DFT results

With r2SCAN+U, we obtain for K₂NiF₅ (potassium nickel fluoride) [P2₁/c, No. 14] a volume of 15.4 Å^3/atom.